Simulation summary

crystal  case  method  remark  result
amorphous HfO2 film surface with an areal OH density of 6.7/nm²  reaction OH* + EtSH → SEt* + H2O (EtSH = ethanethiol), 1.19 nm² surface unit cell, gas-phase pressure of 10 Pa  transition-state theory on rev-vdW-DF2//r2SCAN+rVV10  not checked against measurements; one patch of a glass that a learned potential made  Arrhenius-form activation energy for release of the gaseous product from the surface at 250 °C 0.71 eV; 250 °C desorption rate constant of the gaseous product, as log10(k/s⁻¹) 9.5
the gas-phase dissociative ionization e⁻ + BCl(OiPr) → BCl⁺ + OiPr + 2 e⁻  -  B2GP-PLYP-D3(BJ)//ωB97X-D3(BJ)  not checked against measurements  thermodynamic threshold (T = 0 K) 14.09 eV
third transition state in the aqueous cleavage of the Si-O bond of Si(OH)F2-OSiH3 (a cluster model of SiO2) by NH2OH (by its O)  3 further explicit waters, etchant at 1 mol/L, associative path; at this point: 3 H transfers  B3LYP-D4/C-PCM  -  internuclear distance of the scissile Si–O bond to the leaving group 1.793 Å; imaginary frequency magnitude 603 1/cm
gas-phase dissociative ionization e⁻ + SiH2Et2 → SiHEt2⁺ + H + 2 e⁻  -  B2GP-PLYP-D3(BJ)//ωB97X-D3(BJ)  not checked against measurements  thermodynamic threshold (T = 0 K) 10.38 eV
the gas-phase reaction GeEt4 + NH3 → GeEt3(NH2) + C2H6  -  transition-state theory on r2SCAN-D4//PBE0-D3(BJ)  not checked against measurements; the barrier from the reactants' complex may be much higher  log10 of the rate per molecule in s⁻¹ at a co-reactant partial pressure of 100 Pa and 200 °C -21.5; log10 of the rate per molecule in s⁻¹ at a co-reactant partial pressure of 100 Pa and 300 °C -17.2; log10 of the rate per molecule in s⁻¹ at a co-reactant partial pressure of 100 Pa and 400 °C -14.1
amorphous indium gallium zinc oxide with an atomic ratio of In:Ga:Zn = 1:3:2  Zn atom (neighbours O at 1.96, 2.00 and 2.03 Å; H at 1.66 Å; nearest metal Zn at 3.04 Å; 1.66 Å from the defect) at interstitial H (charge -1; as H on metal; nearest metals Zn at 1.7 Å, Zn at 1.7 Å, Ga at 2.8 Å, Ga at 3.0 Å and Ga at 3.4 Å)  LAK ΔSCF on r2SCAN geometries  not checked against measurements; a learned potential made the glass; usually not the lowest form at this charge; without the cell's charged background, about 0.2 eV higher per unit of positive charge  core-electron binding energy shift ΔCEBE of Zn 2p from the Zn mean in the defect-free film 0.23 eV
gaseous NbI2  name: niobium diiodide  B2GP-PLYP-D3(BJ)//ωB97X-D3(BJ)  the doublet is spin-contaminated, so the true gap may differ much  electronic energy of the doublet relative to the quartet 0.55 eV
free-standing TiO2(100) thin film (rutile, P42/mnm, 6 cation layers)  (2×2) cell, 1 H2O(ads)/54 Å² on each side  r2SCAN+rVV10  not checked against measurements  percentage change from bulk in the separation of cation layers 1 and 2 (labelled from the surface inwards, mean of upper and lower faces) -1.9 %; percentage change from bulk in the separation of cation layers 2 and 3 (labelled from the surface inwards, mean of upper and lower faces) 1.9 %; percentage change from bulk in the separation of cation layers 3 and 4 (labelled from the surface inwards, mean of upper and lower faces) -0.9 %
zinc blende AlN with La on 8.33% of the cation sites  stress-free, one quasi-random Al44La4N48 cell  r2SCAN+rVV10  not checked against measurements  total energy difference with respect to the wurtzite phase 13.0 meV per formula unit
NH3(ads) → NH2(ads) + H(ads) on Mo(110) at a PhEt precoverage of 1.7 nm⁻²  1.75 nm² cell, PhEt: ethylbenzene  r2SCAN+rVV10//rev-vdW-DF2  not checked against measurements; the search may have missed a lower arrangement of the layer  reaction energy with each species adsorbed separately -1.07 eV
an extra Mo atom in organosilicate glass (SiCOH) with one methyl group to each Si  mean over cells' lowest sites  PBEsol on r2SCAN geometries  not checked against measurements; the glass is a bond-switching model  E(+1/+2) - E_VBM 1.42 eV; E(0/+1) - E_VBM 2.87 eV
Zn–Y pair (neutral atoms, isolated)  lowest-energy spin-unrestricted solution found  scalar-relativistic r2SCAN  -  total spin squared ⟨S²⟩ at an interatomic distance of 0.6 Å 8.75; total spin squared ⟨S²⟩ at an interatomic distance of 0.7 Å 3.78; total spin squared ⟨S²⟩ at an interatomic distance of 0.8 Å 3.78; total spin squared ⟨S²⟩ at an interatomic distance of 0.9 Å 3.77; total spin squared ⟨S²⟩ at an interatomic distance of 1 Å 3.77; total spin squared ⟨S²⟩ at an interatomic distance of 1.1 Å 3.77
electron-impact cracking of SnH2(NH2) gas to SnH(NH2)⁺ + H + 2e⁻  -  PBE0-D3(BJ)//ωB97X-D3(BJ)  not checked against measurements  thermodynamic threshold (T = 0 K) 9.91 eV
dissociative electron capture by gaseous OsBr2 to give OsBr⁻ and atomic bromine  -  PBE0-D3(BJ)//ωB97X-D3(BJ)  not checked against measurements; includes a large, rough spin-orbit shift  thermodynamic threshold (T = 0 K) 1.78 eV
non-crystalline InGaZnO4  O atom (bonded to 2 In, 1 Ga and 1 Zn; 3.31 Å from the defect) at an O vacancy (charge +2; the missing O was bonded to 1 In, 1 Ga and 1 Zn; nearest metals Zn at 2.0 Å, Ga at 2.3 Å, In at 2.5 Å, Ga at 3.1 Å and Ga at 3.3 Å)  LAK on r2SCAN geometries  such values missed their lab check; a learned potential made the glass  ¹⁷O quadrupolar coupling constant C_Q 3.72 MHz
hydroxylated bixbyite In2O3(111), with 3.4 bridging OH per nm²  surface O atom (bonded to 4 In; 1.9 Å below the surface's top heavy atom; one of 9 alike)  r2SCAN+rVV10  -  shortest O–In bond length 2.07 Å; largest bond length d(O–In) 2.37 Å